formula; symmetry; functional; 589 nm refractive index along an indicatrix axis inclined at 28° to b; refractive index (589 nm, 27° from c); n(589 nm) at 36° from the a axis
triclinic C13H16N2O4; #2; r²SCAN+rVV10 shifted to the HSE06 gap; 1.55; 1.83; 2.42